Relaxed structures from a DFT study of Re on Ti's site in SrTiO3 (I4/mcm)

They can include metastable forms and reference structures, such as a clean host or a free molecule. Learned potentials proposed many of the starting structures, and made any amorphous part.

A periodic cell (O78ReSr26Ti25, net moment 3 μB), relaxed in HSE06:
130
Lattice="11.0356 -5.5178 0 8.2767 8.2767 3.913 -2.7588 2.759 11.7386" pbc="T T T"
Sr 11.064 -2.728 1.95
Sr 2.811 0 1.94
Sr 8.31 0.006 1.928
Sr 5.549 2.757 1.92
O 8.254 -2.687 1.988
O 5.485 -0.079 1.99
O 11.002 -0.075 1.989
O 2.752 2.841 1.993
O 9.573 -4.195 3.884
Ti 8.33 -2.758 3.88
Ti 5.575 0.004 3.869
Ti 11.084 0.014 3.869
O 4.051 1.328 3.89
O 9.567 1.317 3.893
O 15.087 1.321 3.888
O 1.299 1.432 3.879
O 6.811 1.424 3.884
O 12.328 1.429 3.881
Ti 2.799 2.754 3.864
Ti 8.326 2.768 3.862
Ti 13.839 2.773 3.863
Ti 5.536 5.503 3.863
Ti 11.075 5.53 3.867
O 9.606 6.808 3.872
O 6.801 6.934 3.863
Re 8.273 8.275 3.917
O 4.155 -1.438 3.993
O 9.68 -1.443 3.993
O 6.915 -1.327 3.99
O 12.437 -1.327 3.982
O 4.168 4.084 4.007
O 9.687 4.066 3.995
O 15.202 4.076 3.994
O 6.922 4.187 3.989
O 12.444 4.188 3.987
Sr 11.063 -2.752 5.847
Sr 2.799 0 5.844
Sr 8.314 -0.004 5.838
Sr 13.821 0.002 5.836
Sr 5.553 2.755 5.837
Sr 11.075 2.761 5.836
Sr 13.827 5.523 5.837
O 8.243 -2.839 5.894
O 5.488 0.076 5.899
O 11.021 0.074 5.897
O 2.724 2.687 5.903
O 8.244 2.686 5.903
O 13.769 2.68 5.9
Sr 16.544 2.766 5.866
Sr 8.308 5.487 5.855
O 5.502 5.596 5.904
O 11.018 5.581 5.902
O 8.256 8.189 5.912
Ti 8.322 -2.758 7.8
O 6.811 -1.426 7.789
O 9.579 -1.328 7.776
Ti 5.568 0.001 7.781
Ti 11.084 -0.003 7.78
Ti 2.812 2.764 7.773
Ti 8.328 2.759 7.777
Ti 13.837 2.761 7.781
O 1.295 4.086 7.807
O 6.814 4.089 7.802
O 12.332 4.083 7.803
O 4.054 4.187 7.796
O 9.57 4.185 7.798
O 15.09 4.181 7.791
Ti 5.567 5.522 7.776
Ti 11.09 5.521 7.779
Ti 8.324 8.274 7.817
O 1.396 1.324 7.908
O 6.914 1.325 7.908
O 12.436 1.324 7.901
O 4.153 1.433 7.896
O 9.673 1.43 7.9
O 15.197 1.432 7.9
O 6.92 6.841 7.913
O 9.68 6.947 7.904
Sr 8.306 0.013 9.742
Sr 0.031 2.762 9.749
Sr 5.548 2.762 9.746
Sr 2.786 5.525 9.749
O 8.268 -2.678 9.763
O 5.484 -0.072 9.81
O 11.009 -0.07 9.807
Sr 2.789 0.007 9.751
O 2.74 2.829 9.816
O 8.255 2.827 9.815
Sr 11.071 2.754 9.751
O 13.771 2.826 9.811
O 5.482 5.438 9.815
O 11.009 5.435 9.813
Sr 8.311 5.515 9.755
Sr 13.836 5.516 9.751
Sr 5.546 8.285 9.76
O 8.263 8.35 9.8
Ti 5.545 0.029 11.697
Ti 11.069 -0.006 11.691
O 4.064 1.321 11.714
O 9.576 1.333 11.719
O 1.309 1.421 11.708
O 6.812 1.439 11.711
O 12.333 1.427 11.7
Ti 2.798 2.775 11.689
Ti 8.323 2.762 11.691
Ti 13.835 2.752 11.691
Ti 5.568 5.517 11.684
Ti 11.081 5.519 11.684
O 4.056 6.843 11.718
O 9.575 6.845 11.7
O 6.813 6.946 11.703
O 12.333 6.942 11.712
Ti 8.328 8.281 11.706
O 9.726 -1.418 11.82
O 6.923 -1.3 11.807
O 4.17 4.074 11.825
O 9.675 4.086 11.821
O 15.188 4.079 11.814
O 1.423 4.194 11.812
O 6.924 4.197 11.812
O 12.434 4.189 11.815
O 6.922 9.7 11.797
Sr 13.801 5.522 13.643
Sr 5.543 8.265 13.649
O 13.755 2.672 13.724
Sr 11.063 2.762 13.656
Sr 8.312 5.521 13.661
O 5.499 5.59 13.728
O 11.016 5.59 13.726
O 8.258 8.185 13.713

A periodic cell (O78ReSr26Ti25, charge +1, net moment 2 μB), relaxed in HSE06:
130
Lattice="11.0356 -5.5178 0 8.2767 8.2767 3.913 -2.7588 2.759 11.7386" pbc="T T T"
O 8.32 -2.808 1.93
O 5.563 0.073 1.918
O 11.09 0.067 1.918
O 2.793 2.701 1.922
Sr 11.028 -2.732 1.998
Sr 2.773 0.003 2.006
Sr 8.261 0.013 1.992
Sr 5.522 2.762 1.993
O 6.909 -1.403 3.845
O 12.426 -1.405 3.845
O 4.153 -1.321 3.841
O 9.666 -1.312 3.838
O 6.907 4.129 3.843
O 12.411 4.119 3.844
O 4.151 4.212 3.826
O 9.655 4.228 3.833
O 15.192 4.202 3.833
O 9.744 -4.076 3.949
Ti 8.249 -2.761 3.942
O 4.235 1.441 3.918
O 6.995 1.365 3.924
O 12.524 1.356 3.927
O 9.759 1.453 3.916
O 15.289 1.456 3.914
O 9.733 6.991 3.938
Ti 5.492 -0.001 3.963
Ti 11.014 -0.008 3.964
O 1.479 1.359 3.953
Ti 2.726 2.744 3.961
Ti 8.266 2.749 3.96
Ti 13.809 2.725 3.963
Ti 5.492 5.476 3.958
Ti 11.07 5.462 3.951
O 7.018 6.881 3.952
O 8.321 -2.674 5.846
O 5.564 -0.041 5.833
O 11.075 -0.045 5.83
O 2.825 2.841 5.834
O 8.333 2.833 5.829
O 13.854 2.836 5.827
O 5.551 5.468 5.833
O 11.079 5.474 5.833
Sr 11.027 -2.761 5.893
Sr 2.738 -0.001 5.901
Sr 8.266 0.009 5.893
Sr 13.783 -0.008 5.909
Sr 5.508 2.751 5.908
Sr 11.033 2.75 5.908
Sr 16.539 2.76 5.909
Sr 8.279 5.5 5.911
Sr 13.786 5.521 5.908
O 8.326 8.367 5.883
O 1.39 1.434 7.745
O 12.426 1.427 7.74
Ti 8.261 -2.735 7.825
O 9.745 -1.416 7.845
O 6.988 -1.333 7.836
O 4.15 1.345 7.757
O 9.667 1.342 7.759
O 15.186 1.349 7.758
O 6.913 1.43 7.75
O 4.231 4.109 7.847
O 9.751 4.109 7.836
O 1.469 4.183 7.836
O 6.992 4.187 7.828
O 12.511 4.185 7.831
O 6.904 6.949 7.76
O 9.672 6.864 7.769
Ti 5.487 0.005 7.871
Ti 11.013 0.01 7.877
Ti 2.734 2.762 7.866
Ti 8.245 2.767 7.872
Ti 13.761 2.762 7.878
O 15.267 4.115 7.851
Ti 5.487 5.522 7.868
Ti 11.002 5.521 7.868
Ti 8.243 8.276 7.853
O 8.3 -2.83 9.731
O 5.571 0.071 9.749
O 11.086 0.065 9.746
O 2.799 2.704 9.747
O 8.319 2.709 9.745
O 13.819 2.694 9.745
O 5.569 5.578 9.748
O 11.093 5.576 9.748
Sr 2.745 0.002 9.798
Sr 8.269 0.048 9.781
Sr 0.032 2.762 9.774
Sr 5.497 2.775 9.805
Sr 11.023 2.784 9.808
Sr 2.758 5.528 9.805
Sr 8.258 5.529 9.809
Sr 13.776 5.531 9.8
O 8.318 8.221 9.75
Sr 5.514 8.278 9.798
O 15.171 4.182 11.64
O 6.916 -1.437 11.672
O 9.628 -1.344 11.656
O 9.747 1.409 11.743
Re -2.731 2.768 11.73
O 1.361 4.088 11.666
O 6.897 4.088 11.674
O 12.423 4.092 11.677
O 4.133 4.195 11.663
O 9.664 4.185 11.664
O 4.227 6.943 11.742
O 9.748 6.942 11.748
O 6.9 9.618 11.661
Ti 5.465 0.036 11.778
Ti 11.065 0.071 11.789
O 7.001 1.327 11.752
O 12.496 1.327 11.767
O 1.463 1.353 11.751
O 4.236 1.43 11.756
Ti 2.714 2.777 11.784
Ti 8.239 2.768 11.786
Ti 13.799 2.806 11.787
Ti 5.481 5.523 11.778
Ti 10.996 5.526 11.779
O 6.988 6.862 11.756
O 12.511 6.865 11.751
Ti 8.241 8.282 11.769
Sr 11.023 2.775 13.724
O 13.858 2.837 13.655
O 5.556 5.477 13.657
Sr 8.269 5.514 13.717
O 11.077 5.476 13.658
Sr 13.763 5.535 13.695
Sr 5.526 8.246 13.693
O 8.321 8.359 13.657

A periodic cell (O78ReSr26Ti25, charge +2, net moment 1 μB), relaxed in HSE06:
130
Lattice="11.0356 -5.5178 0 8.2767 8.2767 3.913 -2.7588 2.759 11.7386" pbc="T T T"
O 8.311 -2.806 1.949
O 11.093 0.042 1.928
O 5.571 0.05 1.923
O 2.753 2.66 1.91
Sr 11.027 -2.716 2.011
Sr 2.8 -0.017 2.022
Sr 8.267 0.011 1.995
Sr 5.543 2.743 1.998
O 4.156 4.184 3.809
O 9.67 4.201 3.843
O 9.737 -4.103 3.936
Ti 8.256 -2.758 3.918
O 6.927 -1.404 3.874
O 12.437 -1.414 3.86
O 4.169 -1.345 3.856
O 9.678 -1.339 3.857
O 1.459 1.344 3.941
O 12.52 1.347 3.935
O 4.225 1.416 3.91
O 6.983 1.369 3.924
O 9.751 1.427 3.917
O 15.294 1.44 3.907
O 6.925 4.14 3.855
O 12.422 4.111 3.864
O 15.196 4.186 3.854
O 7.067 6.931 3.947
O 9.732 6.963 3.939
Ti 5.496 -0.001 3.97
Ti 11.017 -0.007 3.975
Ti 2.71 2.722 3.966
Ti 13.811 2.723 3.975
Ti 8.268 2.751 3.968
Ti 5.46 5.442 3.95
Ti 11.075 5.454 3.972
O 11.066 -0.054 5.847
O 5.563 -0.038 5.843
O 2.825 2.812 5.828
O 8.337 2.809 5.836
O 13.856 2.81 5.841
O 5.563 5.482 5.814
O 11.084 5.469 5.841
O 8.342 8.363 5.817
Sr 11.034 -2.756 5.902
O 8.336 -2.697 5.872
Sr 2.751 -0.011 5.917
Sr 8.271 0.018 5.889
Sr 13.778 -0.013 5.923
Sr 5.513 2.739 5.918
Sr 11.04 2.745 5.919
Sr 16.521 2.76 5.927
Sr 8.291 5.47 5.933
Sr 13.789 5.515 5.913
O 1.403 1.408 7.747
O 6.928 6.935 7.725
Ti 8.287 -2.714 7.787
O 6.98 -1.359 7.844
O 4.165 1.348 7.771
O 9.679 1.336 7.784
O 6.927 1.406 7.767
O 12.434 1.397 7.767
O 15.2 1.351 7.773
O 4.222 4.117 7.829
O 9.74 4.109 7.836
O 1.456 4.155 7.831
O 6.981 4.165 7.82
O 12.499 4.158 7.835
O 9.682 6.867 7.768
O 9.727 -1.427 7.877
Ti 5.489 0.005 7.873
Ti 11.03 0.022 7.891
Ti 2.735 2.754 7.872
Ti 8.248 2.764 7.881
Ti 13.771 2.766 7.893
O 15.255 4.115 7.866
Ti 5.49 5.516 7.871
Ti 11.005 5.518 7.881
Ti 8.243 8.264 7.907
O 2.798 2.704 9.747
O 5.584 5.569 9.741
O 8.304 8.211 9.746
O 8.292 -2.839 9.786
Sr 2.751 -0.008 9.81
O 5.57 0.05 9.761
O 11.087 0.03 9.767
Sr 8.266 0.058 9.773
Sr 0.05 2.748 9.771
O 8.315 2.713 9.752
O 13.817 2.692 9.762
Sr 5.501 2.771 9.811
Sr 11.028 2.792 9.814
Sr 2.776 5.524 9.807
Sr 8.262 5.506 9.83
Sr 13.78 5.536 9.8
O 11.092 5.557 9.754
Sr 5.516 8.273 9.809
O 9.583 -1.424 11.633
O 6.916 -1.441 11.692
O 9.728 1.37 11.737
Re -2.727 2.764 11.739
O 1.357 4.078 11.682
O 6.907 4.087 11.688
O 12.438 4.093 11.697
O 4.139 4.179 11.665
O 9.68 4.156 11.681
O 15.189 4.163 11.663
O 4.216 6.922 11.741
O 9.735 6.918 11.739
O 6.914 9.615 11.69
Ti 5.465 0.033 11.771
Ti 11.115 0.102 11.794
O 1.462 1.346 11.75
O 6.987 1.325 11.759
O 12.485 1.328 11.797
O 4.229 1.412 11.752
Ti 2.717 2.769 11.79
Ti 8.242 2.758 11.794
Ti 13.835 2.834 11.797
Ti 5.488 5.516 11.787
Ti 10.999 5.521 11.791
O 6.978 6.863 11.761
O 12.5 6.868 11.751
Ti 8.247 8.274 11.802
Sr 11.013 2.785 13.727
O 13.893 2.844 13.675
O 5.553 5.473 13.661
Sr 8.273 5.502 13.73
O 11.073 5.479 13.666
Sr 13.76 5.548 13.69
Sr 5.545 8.232 13.688
O 8.332 8.334 13.664

A periodic cell (O78ReSr26Ti25, charge +3), relaxed in HSE06:
130
Lattice="11.0356 -5.5178 0 8.2767 8.2767 3.913 -2.7588 2.759 11.7386" pbc="T T T"
Sr 8.29 0.03 1.923
Sr 5.544 2.739 1.92
O 8.248 -2.823 1.964
Sr 11.032 -2.688 1.971
Sr 2.822 -0.019 1.985
O 5.491 0.015 1.978
O 11.012 0.024 1.986
O 2.685 2.693 1.971
Ti 8.318 -2.757 3.826
O 9.652 -4.117 3.912
O 4.067 -1.361 3.905
O 6.839 -1.409 3.904
O 9.59 -1.358 3.891
O 12.355 -1.403 3.92
Ti 5.572 -0.003 3.856
Ti 11.081 0.004 3.865
O 1.364 1.353 3.944
O 4.123 1.409 3.94
O 9.655 1.428 3.946
Ti 2.735 2.686 3.852
Ti 13.862 2.732 3.865
Ti 8.324 2.761 3.856
Re 19.287 2.755 3.917
O 6.834 4.136 3.917
O 12.343 4.11 3.905
O 4.082 4.176 3.872
O 9.573 4.202 3.897
O 15.123 4.152 3.909
Ti 5.456 5.406 3.857
Ti 11.124 5.454 3.913
O 9.596 7.003 3.945
O 12.419 1.343 3.97
O 6.884 1.355 3.953
O 15.199 1.426 3.953
O 6.974 6.921 3.987
Sr 11.059 -2.746 5.844
Sr 8.304 0.018 5.813
Sr 13.788 -0.017 5.844
Sr 5.536 2.722 5.834
O 8.266 8.331 5.78
O 8.269 -2.726 5.889
Sr 2.794 -0.013 5.863
O 5.485 -0.041 5.896
O 10.976 -0.04 5.904
Sr 11.061 2.734 5.853
O 2.741 2.786 5.885
O 8.246 2.785 5.892
O 13.764 2.794 5.896
Sr 16.493 2.751 5.895
Sr 8.281 5.441 5.896
O 5.477 5.501 5.878
O 10.974 5.499 5.867
Sr 13.811 5.523 5.856
Ti 8.314 -2.748 7.703
Ti 5.562 -0.004 7.767
Ti 11.072 0.001 7.779
O 1.308 1.391 7.799
O 4.077 1.354 7.835
O 6.832 1.391 7.825
O 9.591 1.358 7.836
O 12.347 1.394 7.828
O 15.111 1.366 7.826
Ti 2.796 2.751 7.758
Ti 8.315 2.753 7.768
Ti 13.826 2.761 7.776
Ti 5.536 5.497 7.757
Ti 11.068 5.519 7.793
O 6.842 6.938 7.768
O 9.577 6.891 7.784
O 6.883 -1.376 7.884
O 9.626 -1.419 7.917
O 4.121 4.12 7.862
O 9.626 4.118 7.863
O 15.156 4.112 7.879
O 1.358 4.155 7.857
O 6.875 4.169 7.851
O 12.382 4.169 7.85
Ti 8.273 8.241 7.934
Sr 2.778 0.003 9.735
Sr 8.275 0.068 9.707
Sr 0.058 2.774 9.712
Sr 5.519 2.781 9.722
Sr 11.047 2.781 9.731
Sr 2.782 5.536 9.722
Sr 13.804 5.525 9.726
O 5.5 -0.002 9.817
O 11.006 0.015 9.828
O 2.707 2.72 9.806
O 8.227 2.721 9.81
O 13.742 2.733 9.815
Sr 8.286 5.491 9.77
O 5.497 5.551 9.796
O 10.982 5.551 9.795
O 8.221 8.237 9.774
Sr 5.514 8.264 9.751
O 8.219 -2.821 9.896
O 6.886 -1.499 11.729
O 9.51 -1.41 11.7
Ti 5.449 0.099 11.679
Ti 11.09 0.09 11.693
Ti 2.726 2.822 11.674
Ti 8.286 2.771 11.681
Ti 13.847 2.794 11.682
O 6.816 4.085 11.739
O 9.581 4.144 11.731
O 12.339 4.11 11.739
O 4.05 4.159 11.723
O 15.112 4.168 11.736
Ti 5.542 5.525 11.672
Ti 11.061 5.518 11.686
O 6.818 9.628 11.75
O 1.35 1.338 11.779
O 6.9 1.299 11.792
O 12.404 1.339 11.812
O 4.14 1.392 11.766
O 9.643 1.374 11.779
O 1.283 4.08 11.75
O 4.121 6.923 11.769
O 6.878 6.857 11.774
O 9.622 6.921 11.778
O 12.384 6.864 11.776
Ti 8.304 8.278 11.789
Sr 13.736 5.524 13.613
Sr 5.516 8.205 13.632
Sr 11.023 2.77 13.651
O 13.796 2.826 13.732
O 5.472 5.49 13.717
Sr 8.294 5.49 13.657
O 10.995 5.48 13.722
O 8.227 8.323 13.708

A periodic cell (O78ReSr26Ti25, charge +3), relaxed in HSE06:
130
Lattice="11.0356 -5.5178 0 8.2767 8.2767 3.913 -2.7588 2.759 11.7386" pbc="T T T"
O 8.336 -2.806 1.935
O 5.572 0.036 1.921
O 11.095 0.026 1.926
O 2.767 2.69 1.91
Sr 11.049 -2.689 2.011
Sr 2.829 -0.009 2.03
Sr 8.27 0.025 1.986
Sr 5.542 2.745 1.992
O 4.162 4.176 3.828
O 9.746 -4.112 3.89
Ti 8.261 -2.763 3.854
O 6.944 -1.403 3.867
O 12.445 -1.406 3.875
O 4.181 -1.349 3.866
O 9.687 -1.342 3.867
O 1.452 1.35 3.908
O 4.224 1.405 3.902
O 6.983 1.373 3.913
O 9.748 1.43 3.902
O 12.514 1.358 3.921
O 15.281 1.435 3.891
O 6.923 4.143 3.866
O 12.426 4.125 3.879
O 9.666 4.216 3.85
O 15.216 4.177 3.863
Ti 5.476 5.426 3.95
O 7.053 6.928 3.945
O 9.678 7.014 3.912
Ti 5.504 -0.004 3.956
Ti 11.023 -0.01 3.971
Ti 2.719 2.721 3.961
Ti 8.279 2.744 3.962
Ti 13.839 2.693 3.968
Ti 11.116 5.416 3.964
O 8.35 8.337 5.747
O 5.581 -0.034 5.848
O 11.066 -0.035 5.847
O 2.825 2.783 5.828
O 8.34 2.795 5.833
O 13.86 2.797 5.837
O 5.556 5.501 5.815
O 11.063 5.519 5.826
O 8.347 -2.721 5.869
Sr 11.051 -2.749 5.891
Sr 2.761 -0.01 5.917
Sr 8.279 0.024 5.873
Sr 13.783 -0.021 5.921
Sr 5.518 2.734 5.912
Sr 11.045 2.734 5.921
Sr 16.506 2.741 5.931
Sr 8.29 5.448 5.935
Sr 13.786 5.512 5.908
Ti 8.292 -2.726 7.708
O 6.94 6.935 7.724
O 4.184 1.348 7.794
O 9.691 1.348 7.793
O 1.41 1.403 7.763
O 6.94 1.397 7.778
O 12.445 1.396 7.78
O 15.207 1.363 7.787
O 1.453 4.149 7.815
O 4.217 4.124 7.816
O 9.732 4.126 7.819
O 15.256 4.127 7.845
O 6.973 4.158 7.805
O 12.487 4.162 7.807
O 9.683 6.893 7.761
O 6.987 -1.376 7.857
O 9.722 -1.42 7.877
Ti 5.497 -0.004 7.85
Ti 11.028 0.018 7.886
Ti 2.739 2.754 7.867
Ti 8.249 2.762 7.874
Ti 13.769 2.764 7.884
Ti 5.493 5.514 7.863
Ti 11.003 5.519 7.876
Ti 8.251 8.263 7.94
Sr 8.283 0.074 9.747
O 2.799 2.722 9.747
Sr 0.072 2.765 9.748
O 5.591 5.556 9.739
O 11.082 5.557 9.747
Sr 2.753 -0.008 9.787
O 5.593 0.016 9.776
O 11.091 0.016 9.764
O 8.317 2.732 9.75
O 13.822 2.73 9.757
Sr 5.503 2.782 9.789
Sr 11.029 2.793 9.808
Sr 2.776 5.532 9.798
Sr 8.261 5.497 9.83
Sr 13.771 5.528 9.779
O 8.293 8.242 9.754
Sr 5.505 8.261 9.798
O 8.296 -2.814 9.863
O 6.97 -1.486 11.701
O 9.592 -1.406 11.653
Ti 5.44 0.061 11.73
O 6.991 1.316 11.747
O 1.441 1.365 11.735
O 4.221 1.405 11.736
O 9.731 1.379 11.724
Re -2.722 2.761 11.726
O 1.367 4.091 11.692
O 6.911 4.089 11.698
O 12.443 4.108 11.704
O 4.147 4.172 11.672
O 9.682 4.16 11.689
O 15.202 4.162 11.696
O 4.209 6.919 11.721
O 9.725 6.925 11.737
O 12.498 6.878 11.739
O 6.914 9.635 11.733
Ti 11.109 0.11 11.786
O 12.482 1.341 11.772
Ti 2.703 2.784 11.778
Ti 8.24 2.754 11.786
Ti 13.83 2.829 11.791
Ti 5.484 5.511 11.778
Ti 10.993 5.518 11.787
O 6.974 6.875 11.753
Ti 8.247 8.272 11.817
Sr 11.02 2.777 13.723
O 13.882 2.824 13.671
O 5.551 5.492 13.657
Sr 8.275 5.485 13.72
O 11.072 5.502 13.664
Sr 13.743 5.534 13.657
Sr 5.533 8.203 13.672
O 8.32 8.339 13.678

A periodic cell (O78ReSr26Ti25, charge +2, net moment 1 μB), relaxed in HSE06:
130
Lattice="11.0356 -5.5178 0 8.2767 8.2767 3.913 -2.7588 2.759 11.7386" pbc="T T T"
O 8.36 -2.827 1.908
O 11.092 0.046 1.909
O 5.564 0.058 1.907
O 2.806 2.714 1.91
Sr 11.05 -2.717 2.003
Sr 2.802 0.007 2.016
Sr 8.271 0.022 1.985
Sr 5.529 2.758 1.983
O 6.937 -1.405 3.825
O 12.443 -1.399 3.848
O 4.174 -1.335 3.844
O 9.684 -1.325 3.844
O 6.914 4.131 3.84
O 12.425 4.131 3.843
O 4.165 4.195 3.83
O 9.66 4.234 3.829
O 15.223 4.183 3.832
O 9.753 -4.097 3.911
Ti 8.26 -2.768 3.899
O 1.473 1.363 3.917
O 4.235 1.421 3.907
O 6.995 1.367 3.905
O 9.757 1.447 3.899
O 12.52 1.366 3.907
O 15.279 1.441 3.896
Ti 11.119 5.42 3.942
O 7.011 6.883 3.935
O 9.676 7.038 3.905
Ti 5.505 -0.003 3.951
Ti 11.028 -0.012 3.957
Ti 2.737 2.739 3.955
Ti 8.283 2.742 3.951
Ti 13.846 2.693 3.954
Ti 5.511 5.453 3.952
O 8.332 -2.698 5.844
O 5.589 -0.045 5.829
O 11.083 -0.033 5.823
O 2.829 2.814 5.825
O 8.337 2.818 5.818
O 13.861 2.824 5.816
O 5.554 5.477 5.822
O 11.065 5.516 5.806
O 8.33 8.355 5.8
Sr 11.04 -2.758 5.885
Sr 2.756 -0.003 5.9
Sr 8.279 0.008 5.877
Sr 13.794 -0.02 5.903
Sr 5.52 2.743 5.9
Sr 11.045 2.736 5.906
Sr 16.536 2.741 5.916
Sr 8.285 5.476 5.916
Sr 13.792 5.517 5.905
O 1.407 1.419 7.746
O 12.445 1.417 7.741
O 6.927 6.939 7.745
O 9.682 6.89 7.74
Ti 8.267 -2.745 7.767
O 6.996 -1.359 7.842
O 9.742 -1.408 7.832
O 4.177 1.345 7.766
O 6.935 1.411 7.754
O 9.687 1.354 7.758
O 15.203 1.36 7.759
O 4.226 4.117 7.827
O 9.742 4.126 7.811
O 15.267 4.126 7.828
O 1.467 4.167 7.82
O 6.983 4.17 7.811
O 12.497 4.18 7.799
Ti 5.497 -0.001 7.855
Ti 11.019 0.007 7.867
Ti 2.74 2.759 7.859
Ti 8.254 2.761 7.862
Ti 13.767 2.755 7.865
Ti 5.496 5.515 7.859
Ti 11.009 5.519 7.863
Ti 8.256 8.266 7.895
Sr 8.291 0.054 9.75
O 11.094 0.053 9.735
O 2.809 2.708 9.739
O 8.329 2.721 9.736
O 13.826 2.719 9.732
Sr 0.045 2.776 9.745
O 5.58 5.566 9.736
O 11.081 5.576 9.733
O 8.321 8.231 9.738
O 8.316 -2.829 9.769
Sr 2.757 -0.003 9.775
O 5.593 0.038 9.754
Sr 5.507 2.781 9.783
Sr 11.03 2.781 9.798
Sr 2.764 5.532 9.792
Sr 8.263 5.51 9.81
Sr 13.776 5.521 9.781
Sr 5.509 8.268 9.791
O 6.988 -1.487 11.647
O 9.644 -1.342 11.652
Ti 5.445 0.063 11.748
O 7.006 1.314 11.731
O 12.493 1.34 11.741
O 1.442 1.37 11.727
O 4.229 1.412 11.745
O 9.75 1.409 11.727
Re -2.723 2.762 11.72
O 1.38 4.101 11.661
O 6.908 4.088 11.673
O 12.435 4.107 11.671
O 4.149 4.179 11.659
O 9.674 4.18 11.667
O 15.191 4.171 11.652
O 4.221 6.931 11.72
O 6.987 6.872 11.741
O 9.74 6.94 11.744
O 12.51 6.874 11.731
O 6.916 9.631 11.672
Ti 11.062 0.073 11.779
Ti 2.701 2.79 11.771
Ti 8.243 2.757 11.776
Ti 13.797 2.794 11.776
Ti 5.484 5.514 11.767
Ti 10.999 5.518 11.776
Ti 8.248 8.276 11.787
O 13.854 2.821 13.643
O 5.561 5.486 13.645
O 11.085 5.49 13.649
Sr 11.032 2.764 13.715
Sr 8.276 5.49 13.704
Sr 13.764 5.516 13.658
Sr 5.52 8.229 13.669
O 8.308 8.368 13.661

A periodic cell (O78ReSr26Ti25, net moment 3 μB), relaxed in HSE06:
130
Lattice="11.0356 -5.5178 0 8.2767 8.2767 3.913 -2.7588 2.759 11.7386" pbc="T T T"
O 8.319 -2.82 1.923
O 5.574 0.081 1.91
O 11.099 0.08 1.908
O 2.808 2.692 1.911
Sr 11.037 -2.741 1.985
Sr 2.782 0.006 1.993
Sr 8.271 -0.002 1.974
Sr 5.518 2.762 1.978
O 6.906 -1.425 3.831
O 12.424 -1.424 3.822
O 4.152 -1.321 3.816
O 9.667 -1.32 3.815
O 6.896 4.08 3.825
O 12.406 4.089 3.822
O 4.144 4.199 3.813
O 9.658 4.197 3.813
O 15.159 4.213 3.814
O 9.761 -4.076 3.944
Ti 8.256 -2.761 3.931
O 1.494 1.344 3.943
O 7.011 1.332 3.925
O 12.521 1.341 3.929
O 4.249 1.433 3.92
O 9.765 1.433 3.92
O 15.271 1.438 3.917
Ti 13.787 2.749 3.949
Ti 2.748 2.771 3.946
Ti 8.261 2.76 3.946
Ti 5.518 5.522 3.949
Ti 11.04 5.495 3.941
O 6.976 6.821 3.948
O 9.78 6.942 3.939
Ti 5.503 0.003 3.951
Ti 11.015 0.002 3.951
O 8.333 -2.665 5.837
O 5.57 -0.064 5.824
O 11.084 -0.07 5.822
O 2.826 2.85 5.825
O 8.339 2.838 5.821
O 13.86 2.844 5.82
O 5.552 5.439 5.83
O 11.093 5.443 5.827
Sr 11.038 -2.761 5.879
Sr 2.747 0.005 5.884
Sr 8.272 0.007 5.882
Sr 13.796 0.001 5.886
Sr 5.513 2.763 5.888
Sr 11.034 2.758 5.888
Sr 16.553 2.757 5.888
Sr 8.28 5.511 5.895
Sr 13.796 5.518 5.887
O 8.328 8.371 5.872
O 4.147 1.335 7.73
O 9.667 1.331 7.737
O 15.187 1.334 7.735
O 1.388 1.446 7.729
O 6.912 1.439 7.731
O 12.428 1.438 7.718
O 9.673 6.849 7.744
O 6.905 6.951 7.739
Ti 8.258 -2.754 7.818
O 9.769 -1.422 7.85
O 7.008 -1.32 7.839
O 9.77 4.097 7.837
O 15.289 4.097 7.847
O 1.49 4.194 7.838
O 7.012 4.194 7.829
O 12.532 4.19 7.837
Ti 8.261 8.286 7.836
Ti 5.495 0 7.858
Ti 11.018 0.001 7.862
Ti 2.747 2.761 7.855
Ti 8.254 2.763 7.859
Ti 13.769 2.758 7.862
O 4.25 4.094 7.853
Ti 5.499 5.524 7.857
Ti 11.016 5.52 7.855
O 8.312 -2.839 9.724
O 5.569 0.093 9.735
O 11.101 0.087 9.733
O 2.805 2.688 9.736
O 8.328 2.693 9.733
O 13.839 2.682 9.733
O 5.579 5.595 9.738
O 11.104 5.594 9.736
O 8.329 8.207 9.741
Sr 2.753 -0.001 9.795
Sr 8.272 0.032 9.776
Sr 0.039 2.756 9.771
Sr 5.511 2.763 9.804
Sr 11.031 2.77 9.8
Sr 2.762 5.517 9.8
Sr 8.268 5.527 9.796
Sr 13.784 5.522 9.792
Sr 5.522 8.273 9.789
O 9.662 -1.292 11.64
O 1.383 4.088 11.647
O 4.146 4.202 11.641
O 9.664 4.208 11.638
O 15.178 4.196 11.629
O 6.904 9.612 11.647
O 6.856 -1.407 11.652
O 9.774 1.449 11.744
Re -2.726 2.765 11.719
O 6.907 4.096 11.65
O 12.426 4.088 11.653
O 4.252 6.955 11.744
O 9.773 6.957 11.745
Ti 5.502 -0.011 11.764
Ti 11.043 0.021 11.771
O 1.495 1.332 11.754
O 7.011 1.343 11.754
O 12.526 1.329 11.756
O 4.252 1.445 11.753
Ti 2.745 2.749 11.775
Ti 8.259 2.754 11.776
Ti 13.785 2.768 11.772
Ti 5.497 5.51 11.767
Ti 11.006 5.518 11.767
O 7.009 6.859 11.757
O 12.533 6.856 11.754
Ti 8.255 8.278 11.757
O 13.855 2.835 13.643
O 5.566 5.455 13.648
O 11.086 5.454 13.646
O 8.337 8.362 13.647
Sr 11.037 2.764 13.719
Sr 8.273 5.516 13.71
Sr 13.772 5.519 13.696
Sr 5.522 8.247 13.69
